DFT results

[TM] trigonal BaSrPt₂Ga₂ (space group P-3m1): computed energy band gap = 0.00 eV
[v2-sregTM] trigonal In₂GaAs₂Sb(10-10) (space group P-3m1), d_slab = 3.4 Å: computed energy band gap = 0.00 eV
[HSE06] rhombohedral W₃TeO₁₂ (space group R-3): computed energy band gap = 3.19 eV
[r²SCAN] monoclinic Fe₂Nb₂O₇(010) (space group C2/m), d_slab = 8.1 Å: computed energy band gap = 0.80 eV
[r²SCAN] monoclinic Y₆AsSe₅(010) (space group C2/m), d_slab = 18.1 Å: computed energy band gap = 0.00 eV
[HSE06] orthorhombic Na₄LiI₅(100) (space group Immm), d_slab = 4.4 Å: computed energy band gap = 4.53 eV
[HSE06] TiMnAl2 (space group P4/mmm), (110) surface, 3.9 Å film: computed energy band gap = 0.00 eV
[rVV10] SnZnSe2 (space group P63mc): computed energy band gap = 0.55 eV
[LDA] triclinic MgBeSi₂As₃P (space group P1): computed energy band gap = 1.11 eV
[HSE06] Ag4Al3 (space group Immm), (100) surface, 4.6 Å film: computed energy band gap = 0.00 eV
[vdW-DF-cx] tetragonal CaScSe₂(100) (space group P4/nmm), d_slab = 9.9 Å: computed energy band gap = 0.00 eV
[MS-PBEl] monoclinic HfPt₂S₂Se₄ (space group C2/m), two-dimensional crystal, 2 layers thick (remark: doubtful: the cells may differ in a second way, such as a distortion that only some of them made, so their differences needn't come from the stated change): computed energy band gap = 1.17 eV
[rVV10] hexagonal Zr₃Co₂PtAl₃(10-10) (space group P-62m), d_slab = 18.0 Å: computed energy band gap = 0.00 eV
[OFR2] hexagonal LaScMn₆Rh₆P₈ (space group P-6m2): computed energy band gap = 0.00 eV
[mTASK] hexagonal AsSeCl (space group P6₃mc), two-dimensional crystal, 2 layers thick: computed energy band gap = 0.89 eV
[r²SCAN] orthorhombic LiSrBi(100) (space group Pnma), d_slab = 8.1 Å (remark: doubtful: the cells may differ in a second way, such as a distortion that only some of them made, so their differences needn't come from the stated change): computed energy band gap = 0.69 eV
[r²SCAN+D4] SrAu3Ga2 (space group P6/mmm): computed energy band gap = 0.00 eV
[HSE06+D3(BJ)] Hf4ZrSe8Te2 (space group Cm), sheet, 1 layer: computed energy band gap = 0.51 eV
[PBEsol+D3(BJ)] triclinic SrCl₄(100) (space group P-1), d_slab = 15.3 Å: computed energy band gap = 2.47 eV
[LDA] AlIn3PAsSb2 (space group Amm2): computed energy band gap = 0.00 eV
[HSE06] AgIn₅, slab cut parallel to the (110) plane, t ≈ 9 Å, outermost In atoms replaced with Cd: computed energy band gap = 0.00 eV
[HISS+SOC] ZnPbF6 (space group R-3): computed energy band gap = 4.99 eV
[HSEsol] tetragonal K₂SCl₄Br₂ (space group I4/m): computed energy band gap = 2.54 eV
[HSE06] Pd8InAl2 (space group C2/m), (100) surface, 12.9 Å film: computed energy band gap = 0.00 eV
[PBEsol+DMFT] tetragonal TiMnSb(100) (space group P4/nmm), d_slab = 10.2 Å: computed energy band gap = 0.00 eV
[DD-RSH-CAM] Na3Sr3P2Sb (space group P-62m): computed energy band gap = 1.56 eV
[HSE06] tetragonal Sc₅Ag₄Si (space group P4/mmm): computed energy band gap = 0.00 eV
[HISS] MnAg2Au6Cu2 (space group C2/m): computed energy band gap = 0.00 eV
[PBEsol+D3(BJ)] Hg2SSe (space group I-42d), (110) surface, 6.4 Å film: computed energy band gap = 0.76 eV
[HSE06] monoclinic Mn₂CoNi (space group C2/m): computed energy band gap = 0.00 eV
[HSE06+D3] Cu2ZrS3 (space group P21/m): computed energy band gap = 1.51 eV
[r²SCAN+D3(BJ)-ATM] GaAl2AsSb2 (space group I-4m2), (100) surface, 10.6 Å film: computed energy band gap = 0.73 eV